crystal	symmetry	system	experiment	method	remark	result
Sc2FeGa4Sn2	I4/mmm	+1.5% biaxial strain in the (001) plane	-	r2SCAN+SOC	-	D(E) averaged from about 0.2 eV below to about 0.2 eV above E_F 0.252 states/eV per atom
PuPd2Si2	I4/mmm	+1.6% biaxial strain in the (110) plane	-	HSE	-	D(E) averaged from about 0.4 eV below to about 0.4 eV above E_F 0.448 states/eV per atom
SbAlPAs	R3m	-	-	r2SCAN+rVV10	-	D(E) averaged from about 0.2 eV below to about 0.2 eV above E_F 0.316 states/eV per atom; average Fermi velocity 10.00 10⁵ m/s
Sr2ZrO2S2	I4/mmm	-	-	GGA-PBEsol	-	formation enthalpy -2.7 eV/atom
ordered SnS0.5Se1.5	P3m1	on the lattice of Mo2SSe3	-	r2SCAN+D3(BJ)	-	D(E) averaged from about 0.2 eV below to about 0.2 eV above E_F 0.502 states/eV per atom; C11 96.35 GPa; C12 34.73 GPa; C13 78.76 GPa; C33 88.93 GPa; C44 3.18 GPa
ordered Cs0.25K0.25Na0.5MgBi	I4mm	-	-	r²SCAN	-	volume 34 Å³ per atom
rock-salt strontia	-	-	bulk modulus 90.6 GPa (isothermal, powder XRD compression)	rev-vdW-DF2	-	bulk modulus K 91 GPa
COS (carbon oxysulfide)	R3m	-	-	HSE06+D3(BJ)	-	bulk modulus K 6 GPa
Mn2B (dimanganese boride)	I4/mcm	-	-	DFT-LDA	-	D(E) averaged from about 0.2 eV below to about 0.2 eV above E_F 0.799 states/eV per atom
Ag3TlGa2Se6	I-4	-	-	HSEsol	-	calculated smallest valence-to-conduction band gap at the same k-point 0.810 eV
B8 barium monoxide	-	-2.4% biaxial strain in the (11-20) plane	-	HSE	-	volume 20 Å³ per atom
SrPtSn2Ge	I4mm	-	-	r²SCAN	-	formation enthalpy -0.7 eV/atom
Mn2Ni3AlS8	R-3m	-	-	PET-OMat-S (machine-learned potential)	-	isotropic shear modulus μ (Hill approximation) 36.74 GPa; Young's modulus (Voigt–Reuss–Hill average) 90.21 GPa; C11 113.8 GPa; C12 28.72 GPa; C13 21.56 GPa; C33 125.6 GPa
BaSn2Te3	P-3m1	P-3m1 order with 17% unlike pairs	-	DFT-LDA	-	calculated band gap E_g 0.5 eV
Ti2NbHfSi4	Pmmm	-	-	vdW-DF2	-	D(E) averaged from about 0.2 eV below to about 0.2 eV above E_F 0.595 states/eV per atom
Sr2ScPt4Ga3	P-4m2	-	-	SevenNet-l3i5 (machine-learned potential)	-	C44 22.52 GPa; Poisson's ratio ν_H in the Hill approximation 0.406; polycrystalline longitudinal elastic wave velocity v_l 3.527 km s⁻¹; shear sound speed (polycrystalline) 1.402 km s⁻¹; Debye temperature Θ_D from the average sound velocity 171.7 K
HfVO4	P4/nmm	-	-	WC	doubtful: it includes the strain energy of another functional's geometry	formation enthalpy -2.9 eV/atom
ordered Hf1.5Zr0.5Ni2GaSb	C2	-1.2% uniaxial strain along [001]	-	HSE	-	maximum first-shell bond length around antimony 2.571 angstrom; mean lateral strain ε_lat 0.306 %
Li2PbI4	Imma	-	-	GGA-PBEsol	-	electron effective mass m* 0.16 m_e
In4SiS4	Cc	-	-	GGA-PBEsol	-	volume 24 Å³ per atom
AgFeS2 (silver iron sulfide)	I-4	-	-	r²SCAN	-	magnetic moment 0.0 μ_B/atom
C16H12N2O8PtS4	P-1	at 8 GPa	-	rVV10	without LO-TO splitting	highest optical phonon frequency at Γ 3213 cm⁻¹
LaRuMnSi2	C2	-	-	GGA-PBEsol	-	calculated band gap E_g 0.0 eV
ordered Hf0.2Zr0.8N	I4/mmm	-2.4% biaxial strain in the (001) plane	-	GGA-PBEsol	-	volume 11 Å³ per atom
CdOsBr6	R-3	-	-	DFT-LDA	-	D(E) averaged from about 0.2 eV below to about 0.2 eV above E_F 0.891 states/eV per atom
SnNi3S4	P-43m	-	-	DFT-LDA	-	formation enthalpy -0.2 eV/atom
Ge3SeTe2	P-3m1	-	-	evGW0@PBEsol	-	calculated band gap E_g 0.3 eV
Rb3CoH6	Fm-3m	-1.2% biaxial strain in the (111) plane	-	B1WC	-	calculated smallest valence-to-conduction band gap at the same k-point 3.919 eV; median energy of optical transitions 8.969 eV
ordered MoIn0.5Ga0.5O4	Imm2	at 5 GPa	-	GGA-PBEsol	-	volume 11 Å³ per atom
La3TaS7	Cmcm	-	-	r²SCAN	-	volume 24 Å³ per atom
TiBi2FeO6	R3	-	-	r²SCAN	-	C11 -122.4 GPa; C12 431.7 GPa; C13 34.86 GPa; C33 109.1 GPa; C44 -567.2 GPa; largest local spin magnetic moment μ_spin 3.495 μ_B
PbMgYTaO6	F-43m	-	-	SevenNet-l3i5 (machine-learned potential)	-	wavenumber of the lowest-lying optical phonon at the Brillouin zone centre (negative if imaginary) -274.9 cm⁻¹